{"compound": "W_n cluster (n = 2) on silylated α-cristobalite SiO2(101) (OSiMe3 coverage 2.4 nm⁻², OH coverage 2.4 nm⁻²)", "system": "lowest total energy among the structures sampled, no cluster-surface reaction", "method": "r2SCAN+rVV10", "remark": "this method missed its lab check; may include a change of the surface itself; an atom lies within the surface; rests on an intact structure that is metastable against reacting with the surface", "binding energy per atom relative to isolated adatoms (positive = bound) [eV]": 2.04, "binding energy of one atom to the rest of the adsorbed cluster, relative to an isolated adatom (positive if bound) [eV]": 4.07, "E/atom above the bulk metal [eV]": 5.78, "mean adsorption energy per atom relative to free atoms (positive = exothermic) [eV]": 2.57}
{"compound": "a 2-atom Fe cluster on Si(111), with one CH3 on each top Si atom", "system": "lowest form found, unreacted with the surface", "method": "HSE06+D3(BJ)//r2SCAN+rVV10", "remark": "the same calculation in r2SCAN+rVV10 missed its lab check; may include a change of the surface itself; an atom lies within the surface; the lowest form lies wholly beneath the top layer; the flat form isn't level", "binding energy per atom relative to isolated adatoms (positive = bound) [eV]": 0.10, "binding energy of one atom to the rest of the adsorbed cluster, relative to an isolated adatom (positive if bound) [eV]": 0.21}
{"compound": "In_2 on clean β-Si3N4(0001)", "system": "lowest total energy among the structures sampled, no cluster-surface reaction", "method": "rev-vdW-DF2", "remark": "the same calculation in r2SCAN+rVV10 missed its lab check; the surface is metastable, as it has a lower form", "binding energy per atom relative to isolated adatoms (positive = bound) [eV]": 0.28, "binding energy of one atom to the rest of the adsorbed cluster, relative to an isolated adatom (positive if bound) [eV]": 0.55, "mean adsorption energy per atom relative to free atoms (positive = exothermic) [eV]": 3.17}